DFT results

Within HSE06 on r2SCAN geometries, an In atom (bonded to 5 O at 2.09 to 2.13 Å) in amorphous InGaZnO4 cooled from the melt at 270 K/ps (quenched structure 7, no defects) (remark: such values missed their lab check, which had only other elements; a learned potential made the glass) is found to have a quadrupole coupling C_Q of ¹¹⁵In of 260 MHz.